Calculated properties

Crystal  Symmetry  Method  Result
CsBePaS4  P2_1/m, no. 11  r2SCAN+rVV10  VBM-referenced center of mass of the occupied S 3p partial DOS -2.25 eV
Rb2PbCl4  Pbam, no. 55  r2SCAN+rVV10  VBM-referenced center of mass of the occupied Cl 3p partial DOS -1.66 eV
Cs2KPuCl6  P2_1/c, no. 14  r2SCAN+U  VBM-referenced center of mass of the occupied Pu 5f partial DOS -0.54 eV; 3p orbital population per Cl atom (occupied states) 5.6; VBM-referenced center of mass of the occupied Cl 3p partial DOS -2.63 eV
Pb2VCl6  R-3, no. 148  r2SCAN+U+rVV10  VBM-referenced center of mass of the occupied Cl 3p partial DOS -3.65 eV
NaPbMnCl6  C2, no. 5  r2SCAN+U+rVV10  VBM-referenced center of mass of the occupied Cl 3p partial DOS -2.00 eV
TlMoBr6  P-1, no. 2  r2SCAN+U+rVV10  VBM-referenced center of mass of the occupied Br 4p partial DOS -1.92 eV
K2TlAgBr5  Cmc2_1, no. 36  r2SCAN+rVV10  VBM-referenced center of mass of the occupied Ag 4d partial DOS -2.57 eV; 4p orbital population per Br atom (occupied states) 5.5; VBM-referenced center of mass of the occupied Br 4p partial DOS -2.26 eV
Cd2SnBr6  C2/m, no. 12  r2SCAN+rVV10  VBM-referenced center of mass of the occupied Br 4p partial DOS -2.58 eV
CuZn2AlTe4  I-42m, no. 121  r2SCAN+rVV10  VBM-referenced center of mass of the occupied Te 5s partial DOS -11.60 eV; 5p orbital population per Te atom (occupied states) 4.8; VBM-referenced center of mass of the occupied Te 5p partial DOS -3.00 eV
CsGeVI6  C2, no. 5  r2SCAN+U+rVV10  VBM-referenced center of mass of the occupied V 3d partial DOS -2.05 eV; 5p orbital population per I atom (occupied states) 5.3; VBM-referenced center of mass of the occupied I 5p partial DOS -2.07 eV
Ba2GaSe4  P2_1/c, no. 14  r2SCAN+rVV10  VBM-referenced center of mass of the occupied Se 4p partial DOS -1.84 eV
KScNb6Cl18  R3, no. 146  r2SCAN  VBM-referenced center of mass of the occupied Cl 3p partial DOS -4.38 eV
Ti2TeS6  C2/m  r2SCAN+rVV10  VBM-referenced center of mass of the occupied S 3p partial DOS -3.06 eV
RbBiMgTe3  P2_1/m, no. 11  r2SCAN+rVV10  VBM-referenced center of mass of the occupied Te 5s partial DOS -10.04 eV; 5p orbital population per Te atom (occupied states) 4.8; VBM-referenced center of mass of the occupied Te 5p partial DOS -1.50 eV
Ag2BiCl5  C2/c, no. 15  r2SCAN+rVV10  VBM-referenced center of mass of the occupied Cl 3p partial DOS -2.91 eV
K2MgThTe4  P2/m  r2SCAN+rVV10  VBM-referenced center of mass of the occupied Te 5s partial DOS -9.88 eV; 5p orbital population per Te atom (occupied states) 4.9; VBM-referenced center of mass of the occupied Te 5p partial DOS -1.46 eV